Computed values

| crystal | symmetry | case | theory | remark | result | observed |
|---|---|---|---|---|---|---|
| tetragonal germanium disulphide | P4$_{2}$/nmc | - | r²SCAN+rVV10 | - | net magnetic moment 0.0 μB/atom | - |
| tetragonal zinc aluminum selenide | I$\bar{4}$ | - | r²SCAN+rVV10 | - | density 4.35 g/cm³; energy above competing phases -29 meV/atom; cohesive energy 3.83 eV/atom | density = 4.37 g/cm³ (direct experimental density, not x-ray) |
| orthorhombic O$_{4}$TeZn | Pbcn | temperature: 300, mass of: Zn, mass: 24.3 | Boltzmann equation in r²SCAN, with Zn's mass set to 24.3 | - | mean lattice thermal conductivity at 300 K by the Boltzmann equation in r2SCAN, with one element's mass changed 4.54 W/(m K); lattice thermal conductivity in its best direction at 300 K by the Boltzmann equation in r2SCAN, with one element's mass changed 5.53 W/(m K); lattice thermal conductivity in its worst direction at 300 K by the Boltzmann equation in r2SCAN, with one element's mass changed 3.59 W/(m K); ratio of the best direction's lattice thermal conductivity to the worst's at 300 K by the Boltzmann equation in r2SCAN, with one element's mass changed 1.54; mean lattice thermal conductivity with one isotope of each element at 300 K by the Boltzmann equation in r2SCAN, with one element's mass changed 4.59 W/(m K); mean width of the phonons, as a share of their frequency, at 300 K by the Boltzmann equation in r2SCAN, with one element's mass changed 2.28 % | - |
| Hf3TiO8 | P-1 | - | HSE06 hybrid DFT | - | theoretical band gap 4.6 eV | - |
| orthorhombic lutetium molybdate | Pbcn | - | HSE06 hybrid DFT | - | volume 20 Å³/atom | - |
| orthorhombic barium metasilicate | - | - | r2SCAN meta-GGA | - | bulk modulus 61 GPa | - |
| orthorhombic AgDySe$_{2}$ | P2$_{1}$2$_{1}$2$_{1}$ | - | r²SCANh | - | electronic permittivity 7.23; lowest optical vibration at Γ 27 cm⁻¹; highest vibration at Γ, with the longitudinal shift 211 cm⁻¹ | - |
| Ag2InAlSe4 | I-4 | - | r2SCAN meta-GGA | - | shear modulus 15 GPa; Young's modulus 42 GPa | - |
| ScInS3 | Cmc21 | - | Boltzmann equation in r²SCAN+rVV10 | - | share of the lattice thermal conductivity that is tunnelling between modes in r2SCAN with dispersion forces at 300 K 2.24 %; ratio of the best direction's lattice thermal conductivity to the worst's at 300 K by the Boltzmann equation in r2SCAN 6.01; lattice thermal conductivity in its worst direction at 300 K by the Boltzmann equation in r2SCAN 1.39 W/(m K); mean width of the phonons, as a share of their frequency, in r2SCAN with dispersion forces at 300 K 1.8 %; mean lattice thermal conductivity at 300 K by the Boltzmann equation in r2SCAN 5.23 W/(m K) | - |
| CuSc5S8 | F-43m | - | r2SCAN meta-GGA | - | lattice thermal conductivity in its best direction at 300 K by the Boltzmann equation in r2SCAN 4.22 W/(m K) | - |
| orthorhombic Mg$_{2}$O$_{3}$Zn | Immm | temperature: 300 | Boltzmann equation in the hybrid HSE06 | - | mean lattice thermal conductivity at 300 K by the Boltzmann equation in HSE06 16.68 W/(m K); lattice thermal conductivity in its worst direction at 300 K by the Boltzmann equation in HSE06 15.12 W/(m K); ratio of the best direction's lattice thermal conductivity to the worst's at 300 K by the Boltzmann equation in HSE06 1.25; mean width of the phonons, as a share of their frequency, at 300 K by the Boltzmann equation in HSE06 1.99 %; share of the lattice thermal conductivity that is tunnelling between modes at 300 K by the Boltzmann equation in HSE06 3.24 % | - |
| Sc5Mg4 | I4/mmm | - | r2SCAN meta-GGA | - | shear modulus 28 GPa; Young's modulus 70 GPa | - |
| smithsonite (ZnCO3) | R-3c | - | an optimally tuned hybrid with spin-orbit coupling | - | theoretical band gap 7.3 eV | - |
| monoclinic AuGdTe$_{2}$ | C2/m | - | r2SCAN meta-GGA | - | shear modulus 16 GPa; Young's modulus 42 GPa | - |
| defect chalcopyrite manganese gallium sulfide | - | temperature: 300 | Boltzmann equation in the hybrid HSE06 | - | mean width of the phonons, as a share of their frequency, at 300 K by the Boltzmann equation in HSE06 1.00 %; share of the lattice thermal conductivity that is tunnelling between modes at 300 K by the Boltzmann equation in HSE06 1.00 % | - |
| tetragonal LaPdSc | P4/nmm | - | r2SCAN meta-GGA | - | formation energy -0.6 eV/atom | - |
| hexagonal aluminium monoselenide | P6$_{3}$/mmc | - | AMSET without the carriers' screening of phonons (r²SCAN's bands fitted to HSE06's, with spin-orbit coupling) | - | share of polar phonons in the pure crystal's scattering of electrons at 600 K 89 %; ratio of the best axis's peak power factor with electrons at 600 K by AMSET to the worst axis's at that doping 1.2; peak power factor with electrons at 600 K by AMSET along the best axis 20.8 μW/(cm K²); conductivity with 10¹⁹ electrons per cm³ at 600 K by AMSET 49 S/cm; mobility with 10¹⁹ electrons per cm³ at 600 K by AMSET 30 cm²/(V s) | - |
| trigonal As$_{2}$SrZn$_{2}$ | P$\bar{3}$m1 | - | r2SCAN meta-GGA | - | density 5.47 g/cm³; energy above competing phases -91 meV/atom; cohesive energy 2.90 eV/atom | - |
| Hf3Co8Ga | R3m | - | r²SCAN+DMFT at 600 K with a fixed double counting | - | resistivity's change with a tenth of the assumed scattering rate 70 % | - |
| tetragonal N$_{5}$Sc$_{4}$Ti | I4/m | double counting: following, bands: r2scan, kelvin: 600, wavelength: 5000 | r²SCAN+DMFT at 600 K with no U on the anions, paramagnetic | - | energy of the lowest plasmon by DMFT, for the best-conducting or the mean polarisation 1.49 eV | - |
| trigonal CrO$_{6}$TeTl | P$\bar{3}$1c | - | r²SCAN+U | - | volume 12 Å³/atom | - |
| trigonal CeGaO6Sb | P312, no. 149 | - | Boltzmann equation in r²SCAN | - | share of the lattice thermal conductivity that is tunnelling between modes at 300 K by the Boltzmann equation in r2SCAN 2.58 %; ratio of the best direction's lattice thermal conductivity to the worst's at 300 K by the Boltzmann equation in r2SCAN 1.10; lattice thermal conductivity in its worst direction at 300 K by the Boltzmann equation in r2SCAN 9.58 W/(m K); mean width of the phonons, as a share of their frequency, at 300 K by the Boltzmann equation in r2SCAN 1.52 %; mean lattice thermal conductivity at 300 K by the Boltzmann equation in r2SCAN 10.23 W/(m K); mean lattice thermal conductivity in r2SCAN at 300 K in grains of 20 nm 3.87 W/(m K) | - |
| beta-calcium orthosilicate | P2$_{1}$/c | - | HSE06, without spin-orbit coupling | - | theoretical band gap in the photodiode 6.64 eV | - |
| monoclinic HfO$_{6}$Si$_{2}$ | C2/c | - | r2SCAN meta-GGA | without LO-TO splitting | highest zone-center phonon frequency 1146 cm-1 | - |
| Zr2SnC MAX phase | P63/mmc | - | r²SCAN, quasi-harmonic to first order | - | mean linear thermal expansion at 300 K by r2SCAN 7.7 10⁻⁶/K; mean linear thermal expansion from 300 to 1000 K by r2SCAN 8.5 10⁻⁶/K; mean Grüneisen parameter at 300 K by r2SCAN 1.56; thermal pressure coefficient at 300 K by r2SCAN 3.10 MPa/K | linear thermal expansion coefficient = 8.3 10⁻⁶/K (211 MAX phase, polycrystal, dilatometry) |
| tetragonal Ga$_{5}$PtY | P4/mmm | - | r2SCAN meta-GGA | - | net magnetic moment 0.0 μB/atom | - |
| tetragonal CTaV$_{2}$ | I4/mmm | - | r2SCAN meta-GGA | - | net magnetic moment 0.0 μB/atom | - |
| monoclinic Ge$_{2}$KO$_{6}$Sc | C2/c | wavelength: 589 | HSE06 hybrid DFT | - | refractive index at 589 nm on HSE06's bands 1.75; birefringence at 589 nm on HSE06's bands 0.046 | - |
| monoclinic GaNi$_{2}$S$_{3}$ | Cc | - | DFT (PBEsol) | - | density 4.71 g/cm³; energy above competing phases 56 meV/atom; states at Fermi level 0.79 per eV per atom | - |
| cubic In$_{3}$Se$_{4}$ | Fd$\bar{3}$m | - | anisotropic Eliashberg theory in r²SCAN | - | superconducting temperature by anisotropic Eliashberg theory in r2SCAN, with any correction for spin-orbit coupling 5.0 K | - |
| monoclinic GeMgNa$_{2}$O$_{4}$ | Pc | - | Boltzmann equation in the hybrid HSE06 | - | share of the lattice thermal conductivity that is tunnelling between modes at 300 K by the Boltzmann equation in HSE06 6.00 %; ratio of the best direction's lattice thermal conductivity to the worst's at 300 K by the Boltzmann equation in HSE06 1.35; lattice thermal conductivity in its worst direction at 300 K by the Boltzmann equation in HSE06 6.50 W/(m K); mean width of the phonons, as a share of their frequency, at 300 K by the Boltzmann equation in HSE06 1.90 %; mean lattice thermal conductivity in HSE06 at 300 K 7.5 W/(m K) | - |
| rhombohedral BMg | R$\bar{3}$m | - | r²SCAN+rVV10 | - | spin polarisation of the current, negative for the minority spin 0.00 %; root-mean-square Fermi velocity 8.34 10⁵ m/s; lowest plasma frequency of any direction 5.00 eV; resistivity times mean free path 13.5 10⁻¹⁶ Ω m²; resistivity times mean free path, along the best axis 12.2 10⁻¹⁶ Ω m²; resistivity times mean free path, along the worst axis 17.4 10⁻¹⁶ Ω m² | - |